Relaxed structures from a DFT study of these cases:
- a 2-atom Fe cluster on Pt(111)
- a single Fe adatom on Pt(111)
- a 3-atom Fe cluster on Pt(111)
- a 4-atom Fe cluster on Pt(111)
- a 5-atom Fe cluster on Pt(111)
- a 6-atom Fe cluster on Pt(111)

They can include metastable forms and reference structures, such as a clean host or a free molecule. Learned potentials proposed many of the starting structures, and made any amorphous part.

A slab (FePt64, net moment 7.9 μB), relaxed in r2SCAN+rVV10 with the first 32 atoms held:
65
Lattice="11.1036 0 0 5.5518 9.616 0 0 0 25.3" pbc="T T F"
Pt 1.388 0.801 2
Pt 4.164 0.801 2
Pt 6.94 0.801 2
Pt 9.716 0.801 2
Pt 2.776 3.205 2
Pt 5.552 3.205 2
Pt 8.328 3.205 2
Pt 11.104 3.205 2
Pt 4.164 5.609 2
Pt 6.94 5.609 2
Pt 9.716 5.609 2
Pt 12.492 5.609 2
Pt 5.552 8.013 2
Pt 8.328 8.013 2
Pt 11.104 8.013 2
Pt 13.879 8.013 2
Pt 2.776 1.603 4.266
Pt 5.552 1.603 4.266
Pt 8.328 1.603 4.266
Pt 11.104 1.603 4.266
Pt 4.164 4.007 4.266
Pt 6.94 4.007 4.266
Pt 9.716 4.007 4.266
Pt 12.492 4.007 4.266
Pt 5.552 6.411 4.266
Pt 8.328 6.411 4.266
Pt 11.104 6.411 4.266
Pt 13.879 6.411 4.266
Pt 6.94 8.815 4.266
Pt 9.716 8.815 4.266
Pt 12.492 8.815 4.266
Pt 15.267 8.815 4.266
Pt 0.015 0.009 6.523
Pt 2.773 0.01 6.542
Pt 5.534 0.008 6.523
Pt 8.326 0.001 6.499
Pt 1.395 2.398 6.542
Pt 4.151 2.397 6.54
Pt 6.933 2.404 6.509
Pt 9.717 2.404 6.509
Pt 2.773 4.789 6.523
Pt 5.548 4.803 6.509
Pt 8.325 4.807 6.509
Pt 11.103 4.804 6.509
Pt 4.163 7.211 6.499
Pt 6.94 7.214 6.509
Pt 9.711 7.214 6.509
Pt 12.49 7.212 6.499
Pt 6.96 0.792 8.794
Pt 9.687 0.793 8.795
Pt 5.558 3.21 8.794
Pt 8.32 3.205 8.794
Pt 11.083 3.211 8.794
Pt 4.165 5.633 8.794
Pt 6.935 5.605 8.794
Pt 9.704 5.604 8.794
Pt 12.477 5.632 8.794
Pt 5.529 7.994 8.794
Pt 8.321 7.994 8.794
Pt 11.115 7.991 8.794
Pt 13.875 8.012 8.795
Pt 1.294 0.748 8.863
Pt 4.25 0.746 8.859
Pt 2.77 3.309 8.859
Fe 2.776 1.603 10.53

A slab (FePt64, net moment 8.1 μB), relaxed in r2SCAN+rVV10 with the first 32 atoms held:
65
Lattice="11.1036 0 0 5.5518 9.616 0 0 0 25.3" pbc="T T F"
Pt 1.388 0.801 2
Pt 4.164 0.801 2
Pt 6.94 0.801 2
Pt 9.716 0.801 2
Pt 2.776 3.205 2
Pt 5.552 3.205 2
Pt 8.328 3.205 2
Pt 11.104 3.205 2
Pt 4.164 5.609 2
Pt 6.94 5.609 2
Pt 9.716 5.609 2
Pt 12.492 5.609 2
Pt 5.552 8.013 2
Pt 8.328 8.013 2
Pt 11.104 8.013 2
Pt 13.879 8.013 2
Pt 2.776 1.603 4.266
Pt 5.552 1.603 4.266
Pt 8.328 1.603 4.266
Pt 11.104 1.603 4.266
Pt 4.164 4.007 4.266
Pt 6.94 4.007 4.266
Pt 9.716 4.007 4.266
Pt 12.492 4.007 4.266
Pt 5.552 6.411 4.266
Pt 8.328 6.411 4.266
Pt 11.104 6.411 4.266
Pt 13.879 6.411 4.266
Pt 6.94 8.815 4.266
Pt 9.716 8.815 4.266
Pt 12.492 8.815 4.266
Pt 15.267 8.815 4.266
Pt 2.777 0.001 6.504
Pt 8.325 0.001 6.504
Pt 11.102 0 6.509
Pt 4.158 2.407 6.506
Pt 6.944 2.407 6.506
Pt 9.722 2.409 6.523
Pt 12.482 2.408 6.523
Pt 5.55 4.806 6.503
Pt 8.334 4.812 6.523
Pt 13.869 4.812 6.524
Pt 6.938 7.212 6.51
Pt 9.714 7.202 6.523
Pt 12.489 7.202 6.524
Pt 15.265 7.212 6.51
Pt 11.103 9.61 6.506
Pt 11.101 4.807 6.557
Pt 1.396 0.778 8.797
Pt 4.163 0.802 8.794
Pt 6.932 0.803 8.794
Pt 9.697 0.78 8.797
Pt 2.789 3.194 8.798
Pt 5.549 3.2 8.794
Pt 8.31 3.197 8.798
Pt 4.183 5.606 8.798
Pt 6.911 5.606 8.797
Pt 12.566 5.654 8.85
Pt 5.545 8.01 8.796
Pt 8.31 8.034 8.797
Pt 11.099 8.032 8.798
Pt 13.885 8.033 8.798
Pt 11.101 3.109 8.85
Pt 9.63 5.657 8.851
Fe 11.097 4.806 10.528

A slab (FePt64, net moment 4.8 μB), relaxed in RPBE with the first 32 atoms held:
65
Lattice="11.2939 0 0 5.6469 9.7808 0 0 0 25.7336" pbc="T T F"
Pt 1.412 0.815 2.034
Pt 4.235 0.815 2.034
Pt 7.059 0.815 2.034
Pt 9.883 0.815 2.034
Pt 2.824 3.26 2.034
Pt 5.647 3.26 2.034
Pt 8.471 3.26 2.034
Pt 11.294 3.26 2.034
Pt 4.235 5.705 2.034
Pt 7.059 5.705 2.034
Pt 9.883 5.705 2.034
Pt 12.706 5.705 2.034
Pt 5.647 8.15 2.034
Pt 8.471 8.15 2.034
Pt 11.294 8.15 2.034
Pt 14.117 8.15 2.034
Pt 2.824 1.631 4.339
Pt 5.647 1.631 4.339
Pt 8.471 1.631 4.339
Pt 11.294 1.631 4.339
Pt 4.235 4.076 4.339
Pt 7.059 4.076 4.339
Pt 9.883 4.076 4.339
Pt 12.706 4.076 4.339
Pt 5.647 6.521 4.339
Pt 8.471 6.521 4.339
Pt 11.294 6.521 4.339
Pt 14.117 6.521 4.339
Pt 7.059 8.966 4.339
Pt 9.883 8.966 4.339
Pt 12.706 8.966 4.339
Pt 15.529 8.966 4.339
Pt 0.015 0.01 6.631
Pt 2.822 0.012 6.65
Pt 5.628 0.009 6.631
Pt 8.469 0 6.606
Pt 1.421 2.439 6.65
Pt 4.223 2.439 6.649
Pt 7.052 2.445 6.616
Pt 9.885 2.445 6.616
Pt 2.822 4.871 6.631
Pt 5.643 4.886 6.616
Pt 8.469 4.89 6.615
Pt 11.294 4.886 6.616
Pt 7.059 7.339 6.616
Pt 9.878 7.339 6.616
Pt 12.704 7.335 6.606
Pt 15.528 7.335 6.605
Pt 7.082 0.808 8.936
Pt 9.851 0.808 8.936
Pt 5.656 3.267 8.937
Pt 8.466 3.263 8.934
Pt 11.276 3.267 8.937
Pt 4.24 5.731 8.936
Pt 7.058 5.702 8.934
Pt 9.875 5.702 8.934
Pt 12.693 5.731 8.936
Pt 5.624 8.129 8.936
Pt 8.466 8.134 8.937
Pt 11.309 8.129 8.936
Pt 14.114 8.149 8.936
Pt 1.309 0.757 9.013
Pt 4.33 0.756 9.012
Pt 2.819 3.374 9.012
Fe 2.821 1.629 10.687

A slab (Fe2Pt64, net moment 14.4 μB), relaxed in r2SCAN+rVV10 with the first 32 atoms held:
66
Lattice="11.1036 0 0 5.5518 9.616 0 0 0 25.3" pbc="T T F"
Pt 1.388 0.801 2
Pt 4.164 0.801 2
Pt 6.94 0.801 2
Pt 9.716 0.801 2
Pt 2.776 3.205 2
Pt 5.552 3.205 2
Pt 8.328 3.205 2
Pt 11.104 3.205 2
Pt 4.164 5.609 2
Pt 6.94 5.609 2
Pt 9.716 5.609 2
Pt 12.492 5.609 2
Pt 5.552 8.013 2
Pt 8.328 8.013 2
Pt 11.104 8.013 2
Pt 13.879 8.013 2
Pt 2.776 1.603 4.266
Pt 5.552 1.603 4.266
Pt 8.328 1.603 4.266
Pt 11.104 1.603 4.266
Pt 4.164 4.007 4.266
Pt 6.94 4.007 4.266
Pt 9.716 4.007 4.266
Pt 12.492 4.007 4.266
Pt 5.552 6.411 4.266
Pt 8.328 6.411 4.266
Pt 11.104 6.411 4.266
Pt 13.879 6.411 4.266
Pt 6.94 8.815 4.266
Pt 9.716 8.815 4.266
Pt 12.492 8.815 4.266
Pt 15.267 8.815 4.266
Pt 5.553 0.002 6.511
Pt 8.325 0.007 6.51
Pt 11.104 0.006 6.499
Pt 1.39 2.405 6.494
Pt 4.179 2.411 6.513
Pt 6.941 2.421 6.539
Pt 9.702 2.416 6.522
Pt 5.563 4.813 6.538
Pt 11.088 4.817 6.522
Pt 13.877 4.809 6.499
Pt 6.943 7.203 6.539
Pt 9.703 7.207 6.539
Pt 12.486 7.216 6.51
Pt 15.267 7.215 6.51
Pt 8.331 9.603 6.512
Pt 8.322 4.813 6.556
Pt 1.393 0.813 8.794
Pt 4.16 0.807 8.799
Pt 6.936 0.793 8.802
Pt 9.727 0.79 8.797
Pt 2.772 3.199 8.794
Pt 11.141 3.187 8.793
Pt 4.113 5.619 8.794
Pt 12.51 5.608 8.798
Pt 11.11 8.023 8.802
Pt 13.866 8.022 8.798
Pt 5.519 8.056 8.794
Pt 8.405 3.147 8.864
Pt 5.494 3.179 8.872
Pt 9.807 5.576 8.861
Pt 6.84 5.67 8.866
Pt 8.324 8.083 8.873
Fe 7.035 4.005 10.626
Fe 8.381 6.334 10.625

A slab (Fe2Pt64, net moment 15.1 μB), relaxed in r2SCAN+rVV10 with the first 32 atoms held:
66
Lattice="11.1036 0 0 5.5518 9.616 0 0 0 25.3" pbc="T T F"
Pt 1.388 0.801 2
Pt 4.164 0.801 2
Pt 6.94 0.801 2
Pt 9.716 0.801 2
Pt 2.776 3.205 2
Pt 5.552 3.205 2
Pt 8.328 3.205 2
Pt 11.104 3.205 2
Pt 4.164 5.609 2
Pt 6.94 5.609 2
Pt 9.716 5.609 2
Pt 12.492 5.609 2
Pt 5.552 8.013 2
Pt 8.328 8.013 2
Pt 11.104 8.013 2
Pt 13.879 8.013 2
Pt 2.776 1.603 4.266
Pt 5.552 1.603 4.266
Pt 8.328 1.603 4.266
Pt 11.104 1.603 4.266
Pt 4.164 4.007 4.266
Pt 6.94 4.007 4.266
Pt 9.716 4.007 4.266
Pt 12.492 4.007 4.266
Pt 5.552 6.411 4.266
Pt 8.328 6.411 4.266
Pt 11.104 6.411 4.266
Pt 13.879 6.411 4.266
Pt 6.94 8.815 4.266
Pt 9.716 8.815 4.266
Pt 12.492 8.815 4.266
Pt 15.267 8.815 4.266
Pt 5.546 0.002 6.524
Pt 8.328 0 6.506
Pt 1.393 2.391 6.52
Pt 4.168 2.394 6.52
Pt 6.943 2.404 6.511
Pt 9.719 2.408 6.505
Pt 2.791 4.801 6.504
Pt 5.564 4.812 6.52
Pt 8.325 4.815 6.524
Pt 11.112 4.808 6.499
Pt 4.178 7.217 6.519
Pt 9.715 7.214 6.527
Pt 12.498 7.21 6.498
Pt 5.561 9.613 6.529
Pt 6.945 7.215 6.55
Pt 8.328 9.612 6.55
Pt 6.953 0.8 8.805
Pt 9.683 0.818 8.796
Pt 2.785 3.208 8.801
Pt 5.555 3.202 8.805
Pt 8.334 3.192 8.804
Pt 11.103 3.221 8.8
Pt 4.166 5.599 8.801
Pt 9.759 5.565 8.803
Pt 12.511 5.597 8.796
Pt 8.438 7.949 8.838
Pt 11.164 7.996 8.803
Pt 13.865 8.003 8.801
Pt 4.229 0.825 8.863
Pt 1.313 0.855 8.853
Pt 6.951 5.541 8.864
Pt 5.468 8.05 8.851
Fe 6.901 7.3 10.61
Fe 8.235 9.609 10.61

A slab (Fe2Pt64, net moment 8.9 μB), relaxed in RPBE with the first 32 atoms held:
66
Lattice="11.2939 0 0 5.6469 9.7808 0 0 0 25.7336" pbc="T T F"
Pt 1.412 0.815 2.034
Pt 4.235 0.815 2.034
Pt 7.059 0.815 2.034
Pt 9.883 0.815 2.034
Pt 2.824 3.26 2.034
Pt 5.647 3.26 2.034
Pt 8.471 3.26 2.034
Pt 11.294 3.26 2.034
Pt 4.235 5.705 2.034
Pt 7.059 5.705 2.034
Pt 9.883 5.705 2.034
Pt 12.706 5.705 2.034
Pt 5.647 8.15 2.034
Pt 8.471 8.15 2.034
Pt 11.294 8.15 2.034
Pt 14.117 8.15 2.034
Pt 2.824 1.631 4.339
Pt 5.647 1.631 4.339
Pt 8.471 1.631 4.339
Pt 11.294 1.631 4.339
Pt 4.235 4.076 4.339
Pt 7.059 4.076 4.339
Pt 9.883 4.076 4.339
Pt 12.706 4.076 4.339
Pt 5.647 6.521 4.339
Pt 8.471 6.521 4.339
Pt 11.294 6.521 4.339
Pt 14.117 6.521 4.339
Pt 7.059 8.966 4.339
Pt 9.883 8.966 4.339
Pt 12.706 8.966 4.339
Pt 15.529 8.966 4.339
Pt 5.647 0.001 6.619
Pt 8.465 0.007 6.617
Pt 11.295 0.006 6.605
Pt 1.417 2.443 6.601
Pt 4.253 2.451 6.625
Pt 9.868 2.457 6.63
Pt 5.657 4.893 6.645
Pt 11.277 4.898 6.63
Pt 14.113 4.888 6.605
Pt 7.062 7.327 6.645
Pt 12.698 7.338 6.617
Pt 15.527 7.338 6.616
Pt 8.475 9.764 6.625
Pt 7.059 2.464 6.65
Pt 8.465 4.895 6.666
Pt 9.867 7.328 6.65
Pt 1.417 0.824 8.938
Pt 4.231 0.819 8.945
Pt 7.053 0.808 8.945
Pt 9.895 0.799 8.941
Pt 11.338 3.236 8.936
Pt 2.819 3.253 8.939
Pt 4.178 5.718 8.936
Pt 12.728 5.704 8.941
Pt 5.608 8.196 8.936
Pt 11.299 8.161 8.944
Pt 14.101 8.161 8.942
Pt 5.586 3.24 9.033
Pt 8.561 3.192 9.015
Pt 9.987 5.663 9.015
Pt 6.944 5.773 9.004
Pt 8.458 8.215 9.033
Fe 7.175 4.075 10.784
Fe 8.53 6.421 10.783

A slab (Fe3Pt64, net moment 17.7 μB), relaxed in r2SCAN+rVV10 with the first 32 atoms held:
67
Lattice="11.1036 0 0 5.5518 9.616 0 0 0 25.3" pbc="T T F"
Pt 1.388 0.801 2
Pt 4.164 0.801 2
Pt 6.94 0.801 2
Pt 9.716 0.801 2
Pt 2.776 3.205 2
Pt 5.552 3.205 2
Pt 8.328 3.205 2
Pt 11.104 3.205 2
Pt 4.164 5.609 2
Pt 6.94 5.609 2
Pt 9.716 5.609 2
Pt 12.492 5.609 2
Pt 5.552 8.013 2
Pt 8.328 8.013 2
Pt 11.104 8.013 2
Pt 13.879 8.013 2
Pt 2.776 1.603 4.266
Pt 5.552 1.603 4.266
Pt 8.328 1.603 4.266
Pt 11.104 1.603 4.266
Pt 4.164 4.007 4.266
Pt 6.94 4.007 4.266
Pt 9.716 4.007 4.266
Pt 12.492 4.007 4.266
Pt 5.552 6.411 4.266
Pt 8.328 6.411 4.266
Pt 11.104 6.411 4.266
Pt 13.879 6.411 4.266
Pt 6.94 8.815 4.266
Pt 9.716 8.815 4.266
Pt 12.492 8.815 4.266
Pt 15.267 8.815 4.266
Pt 2.772 0.006 6.522
Pt 5.555 0.006 6.521
Pt 4.164 2.405 6.511
Pt 6.948 2.4 6.541
Pt 9.716 2.422 6.52
Pt 12.483 2.4 6.541
Pt 2.776 4.809 6.511
Pt 5.552 4.809 6.511
Pt 8.324 4.803 6.522
Pt 11.107 4.803 6.522
Pt 6.933 7.212 6.522
Pt 9.715 7.212 6.504
Pt 12.498 7.212 6.522
Pt 15.267 7.223 6.541
Pt 5.566 9.608 6.52
Pt 13.864 9.608 6.52
Pt 9.715 0.802 8.705
Pt 4.163 0.798 8.816
Pt 2.791 3.215 8.808
Pt 5.535 3.214 8.807
Pt 4.163 5.592 8.807
Pt 6.941 5.611 8.815
Pt 9.714 5.62 8.799
Pt 12.487 5.612 8.816
Pt 8.335 8.008 8.799
Pt 11.093 8.008 8.799
Pt 1.45 0.823 8.879
Pt 6.876 0.822 8.878
Pt 8.278 3.249 8.879
Pt 11.153 3.25 8.879
Pt 5.564 7.95 8.88
Pt 13.865 7.949 8.879
Fe 8.424 0.057 10.687
Fe 11.01 0.058 10.687
Fe 9.718 2.296 10.687

A slab (Fe3Pt64, net moment 16.6 μB), relaxed in r2SCAN+rVV10 with the first 32 atoms held:
67
Lattice="11.1036 0 0 5.5518 9.616 0 0 0 25.3" pbc="T T F"
Pt 1.388 0.801 2
Pt 4.164 0.801 2
Pt 6.94 0.801 2
Pt 9.716 0.801 2
Pt 2.776 3.205 2
Pt 5.552 3.205 2
Pt 8.328 3.205 2
Pt 11.104 3.205 2
Pt 4.164 5.609 2
Pt 6.94 5.609 2
Pt 9.716 5.609 2
Pt 12.492 5.609 2
Pt 5.552 8.013 2
Pt 8.328 8.013 2
Pt 11.104 8.013 2
Pt 13.879 8.013 2
Pt 2.776 1.603 4.266
Pt 5.552 1.603 4.266
Pt 8.328 1.603 4.266
Pt 11.104 1.603 4.266
Pt 4.164 4.007 4.266
Pt 6.94 4.007 4.266
Pt 9.716 4.007 4.266
Pt 12.492 4.007 4.266
Pt 5.552 6.411 4.266
Pt 8.328 6.411 4.266
Pt 11.104 6.411 4.266
Pt 13.879 6.411 4.266
Pt 6.94 8.815 4.266
Pt 9.716 8.815 4.266
Pt 12.492 8.815 4.266
Pt 15.267 8.815 4.266
Pt 0.001 0.001 6.515
Pt 4.161 2.403 6.499
Pt 6.945 2.403 6.499
Pt 9.725 2.408 6.527
Pt 12.484 2.408 6.527
Pt 5.553 4.814 6.499
Pt 8.333 4.812 6.517
Pt 11.104 4.808 6.54
Pt 13.876 4.812 6.517
Pt 6.947 7.219 6.527
Pt 9.715 7.214 6.54
Pt 12.494 7.214 6.54
Pt 15.262 7.219 6.527
Pt 8.327 9.609 6.527
Pt 11.104 9.612 6.517
Pt 13.882 9.609 6.528
Pt 1.386 0.801 8.814
Pt 4.153 0.833 8.803
Pt 6.953 0.834 8.804
Pt 9.719 0.802 8.815
Pt 2.797 3.182 8.803
Pt 5.553 3.207 8.794
Pt 8.308 3.181 8.804
Pt 4.198 5.606 8.804
Pt 6.908 5.606 8.804
Pt 9.636 5.564 8.825
Pt 12.572 5.566 8.825
Pt 5.553 8.018 8.815
Pt 11.106 8.106 8.825
Pt 11.104 3.16 8.892
Pt 8.287 8.038 8.891
Pt 13.923 8.04 8.892
Fe 11.106 4.953 10.717
Fe 9.842 7.144 10.717
Fe 12.373 7.145 10.719

A slab (Fe3Pt64, net moment 12.8 μB), relaxed in RPBE with the first 32 atoms held:
67
Lattice="11.2939 0 0 5.6469 9.7808 0 0 0 25.7336" pbc="T T F"
Pt 1.412 0.815 2.034
Pt 4.235 0.815 2.034
Pt 7.059 0.815 2.034
Pt 9.883 0.815 2.034
Pt 2.824 3.26 2.034
Pt 5.647 3.26 2.034
Pt 8.471 3.26 2.034
Pt 11.294 3.26 2.034
Pt 4.235 5.705 2.034
Pt 7.059 5.705 2.034
Pt 9.883 5.705 2.034
Pt 12.706 5.705 2.034
Pt 5.647 8.15 2.034
Pt 8.471 8.15 2.034
Pt 11.294 8.15 2.034
Pt 14.117 8.15 2.034
Pt 2.824 1.631 4.339
Pt 5.647 1.631 4.339
Pt 8.471 1.631 4.339
Pt 11.294 1.631 4.339
Pt 4.235 4.076 4.339
Pt 7.059 4.076 4.339
Pt 9.883 4.076 4.339
Pt 12.706 4.076 4.339
Pt 5.647 6.521 4.339
Pt 8.471 6.521 4.339
Pt 11.294 6.521 4.339
Pt 14.117 6.521 4.339
Pt 7.059 8.966 4.339
Pt 9.883 8.966 4.339
Pt 12.706 8.966 4.339
Pt 15.529 8.966 4.339
Pt 2.821 0.007 6.633
Pt 5.651 0.007 6.633
Pt 4.235 2.446 6.619
Pt 9.883 2.468 6.62
Pt 2.823 4.891 6.619
Pt 5.648 4.891 6.619
Pt 8.467 4.886 6.633
Pt 11.298 4.886 6.633
Pt 7.052 7.336 6.633
Pt 9.883 7.337 6.611
Pt 12.713 7.336 6.633
Pt 5.666 9.771 6.62
Pt 14.099 9.771 6.62
Pt 7.068 2.441 6.65
Pt 12.697 2.441 6.651
Pt 15.529 7.347 6.65
Pt 9.883 0.816 8.815
Pt 9.883 5.719 8.945
Pt 8.482 8.146 8.945
Pt 11.284 8.146 8.945
Pt 1.477 0.836 9.033
Pt 4.236 0.815 8.961
Pt 6.995 0.837 9.033
Pt 2.84 3.271 8.952
Pt 5.631 3.271 8.952
Pt 8.421 3.307 9.033
Pt 11.344 3.307 9.033
Pt 4.236 5.688 8.952
Pt 7.061 5.708 8.961
Pt 12.705 5.707 8.962
Pt 5.663 8.086 9.033
Pt 14.104 8.086 9.033
Fe 8.592 0.071 10.848
Fe 11.172 0.07 10.848
Fe 9.882 2.306 10.848

A slab (Fe4Pt64, net moment 20.2 μB), relaxed in r2SCAN+rVV10 with the first 32 atoms held:
68
Lattice="11.1036 0 0 5.5518 9.616 0 0 0 25.3" pbc="T T F"
Pt 1.388 0.801 2
Pt 4.164 0.801 2
Pt 6.94 0.801 2
Pt 9.716 0.801 2
Pt 2.776 3.205 2
Pt 5.552 3.205 2
Pt 8.328 3.205 2
Pt 11.104 3.205 2
Pt 4.164 5.609 2
Pt 6.94 5.609 2
Pt 9.716 5.609 2
Pt 12.492 5.609 2
Pt 5.552 8.013 2
Pt 8.328 8.013 2
Pt 11.104 8.013 2
Pt 13.879 8.013 2
Pt 2.776 1.603 4.266
Pt 5.552 1.603 4.266
Pt 8.328 1.603 4.266
Pt 11.104 1.603 4.266
Pt 4.164 4.007 4.266
Pt 6.94 4.007 4.266
Pt 9.716 4.007 4.266
Pt 12.492 4.007 4.266
Pt 5.552 6.411 4.266
Pt 8.328 6.411 4.266
Pt 11.104 6.411 4.266
Pt 13.879 6.411 4.266
Pt 6.94 8.815 4.266
Pt 9.716 8.815 4.266
Pt 12.492 8.815 4.266
Pt 15.267 8.815 4.266
Pt 0.005 0 6.521
Pt 5.552 0.001 6.515
Pt 1.398 2.402 6.519
Pt 4.163 2.41 6.544
Pt 6.931 2.404 6.527
Pt 9.718 2.406 6.499
Pt 5.564 4.798 6.519
Pt 8.33 4.814 6.521
Pt 11.106 4.819 6.519
Pt 13.86 4.798 6.51
Pt 6.942 7.214 6.543
Pt 9.708 7.22 6.533
Pt 12.496 7.209 6.544
Pt 15.264 7.228 6.519
Pt 8.33 9.606 6.533
Pt 13.874 9.61 6.527
Pt 4.144 5.598 8.704
Pt 1.396 0.822 8.819
Pt 4.169 0.79 8.821
Pt 6.938 0.801 8.824
Pt 9.708 0.832 8.803
Pt 8.349 3.185 8.802
Pt 11.102 3.205 8.799
Pt 7.01 5.57 8.839
Pt 9.736 5.607 8.819
Pt 11.095 8.025 8.821
Pt 5.552 8.095 8.839
Pt 2.769 3.149 8.881
Pt 5.569 3.148 8.901
Pt 12.438 5.633 8.881
Pt 8.359 8.032 8.91
Pt 13.838 8.058 8.901
Fe 2.884 4.871 10.711
Fe 5.487 4.926 10.727
Fe 4.233 7.098 10.727
Fe 6.79 7.126 10.761

A slab (Fe4Pt64, net moment 17.8 μB), relaxed in r2SCAN+rVV10 with the first 32 atoms held:
68
Lattice="11.1036 0 0 5.5518 9.616 0 0 0 25.3" pbc="T T F"
Pt 1.388 0.801 2
Pt 4.164 0.801 2
Pt 6.94 0.801 2
Pt 9.716 0.801 2
Pt 2.776 3.205 2
Pt 5.552 3.205 2
Pt 8.328 3.205 2
Pt 11.104 3.205 2
Pt 4.164 5.609 2
Pt 6.94 5.609 2
Pt 9.716 5.609 2
Pt 12.492 5.609 2
Pt 5.552 8.013 2
Pt 8.328 8.013 2
Pt 11.104 8.013 2
Pt 13.879 8.013 2
Pt 2.776 1.603 4.266
Pt 5.552 1.603 4.266
Pt 8.328 1.603 4.266
Pt 11.104 1.603 4.266
Pt 4.164 4.007 4.266
Pt 6.94 4.007 4.266
Pt 9.716 4.007 4.266
Pt 12.492 4.007 4.266
Pt 5.552 6.411 4.266
Pt 8.328 6.411 4.266
Pt 11.104 6.411 4.266
Pt 13.879 6.411 4.266
Pt 6.94 8.815 4.266
Pt 9.716 8.815 4.266
Pt 12.492 8.815 4.266
Pt 15.267 8.815 4.266
Pt 2.781 0.001 6.534
Pt 5.545 0.005 6.516
Pt 8.335 -0.001 6.52
Pt 11.105 0.007 6.541
Pt 1.398 2.398 6.522
Pt 4.166 2.401 6.534
Pt 6.951 2.411 6.522
Pt 9.706 2.392 6.521
Pt 5.556 4.806 6.516
Pt 8.345 4.8 6.545
Pt 11.11 4.824 6.522
Pt 13.875 4.805 6.541
Pt 4.168 7.211 6.508
Pt 6.945 7.212 6.517
Pt 9.716 7.201 6.522
Pt 12.497 7.208 6.519
Pt 11.078 3.221 8.73
Pt 6.942 0.79 8.801
Pt 5.577 3.201 8.817
Pt 4.19 5.63 8.811
Pt 6.938 5.611 8.812
Pt 5.547 7.981 8.814
Pt 8.343 7.994 8.82
Pt 11.114 8.018 8.801
Pt 13.879 8.014 8.809
Pt 1.39 0.719 8.858
Pt 4.191 0.786 8.893
Pt 9.697 0.761 8.904
Pt 2.849 3.245 8.858
Pt 8.276 3.187 8.892
Pt 12.517 5.647 8.903
Pt 9.705 5.664 8.893
Fe 9.825 3.945 10.727
Fe 2.645 1.679 10.769
Fe 11.192 1.72 10.759
Fe 12.435 3.873 10.758

A slab (Fe4Pt64, net moment 15.5 μB), relaxed in r2SCAN+rVV10 with the first 32 atoms held:
68
Lattice="11.1036 0 0 5.5518 9.616 0 0 0 25.3" pbc="T T F"
Pt 1.388 0.801 2
Pt 4.164 0.801 2
Pt 6.94 0.801 2
Pt 9.716 0.801 2
Pt 2.776 3.205 2
Pt 5.552 3.205 2
Pt 8.328 3.205 2
Pt 11.104 3.205 2
Pt 4.164 5.609 2
Pt 6.94 5.609 2
Pt 9.716 5.609 2
Pt 12.492 5.609 2
Pt 5.552 8.013 2
Pt 8.328 8.013 2
Pt 11.104 8.013 2
Pt 13.879 8.013 2
Pt 2.776 1.603 4.266
Pt 5.552 1.603 4.266
Pt 8.328 1.603 4.266
Pt 11.104 1.603 4.266
Pt 4.164 4.007 4.266
Pt 6.94 4.007 4.266
Pt 9.716 4.007 4.266
Pt 12.492 4.007 4.266
Pt 5.552 6.411 4.266
Pt 8.328 6.411 4.266
Pt 11.104 6.411 4.266
Pt 13.879 6.411 4.266
Pt 6.94 8.815 4.266
Pt 9.716 8.815 4.266
Pt 12.492 8.815 4.266
Pt 15.267 8.815 4.266
Pt 2.776 0.001 6.514
Pt 1.395 2.408 6.526
Pt 4.156 2.408 6.525
Pt 6.935 2.402 6.501
Pt 9.72 2.402 6.502
Pt 2.776 4.808 6.542
Pt 5.548 4.811 6.518
Pt 8.328 4.814 6.502
Pt 11.108 4.811 6.518
Pt 4.165 7.213 6.542
Pt 6.934 7.218 6.526
Pt 9.722 7.218 6.526
Pt 12.491 7.213 6.542
Pt 5.553 9.609 6.526
Pt 11.102 9.609 6.525
Pt 13.879 9.612 6.518
Pt 1.39 0.802 8.813
Pt 4.163 0.802 8.812
Pt 6.929 0.83 8.805
Pt 9.727 0.83 8.805
Pt 5.571 3.184 8.805
Pt 8.328 3.207 8.793
Pt 11.085 3.183 8.805
Pt 4.241 5.567 8.824
Pt 6.97 5.606 8.805
Pt 9.686 5.606 8.805
Pt 12.415 5.566 8.824
Pt 8.328 8.016 8.813
Pt 13.88 8.103 8.824
Pt 2.776 3.153 8.883
Pt 5.6 8.042 8.883
Pt 11.057 8.041 8.883
Fe 13.88 4.918 10.733
Fe 12.586 7.159 10.733
Fe 15.176 7.16 10.733
Fe 13.881 6.413 12.533
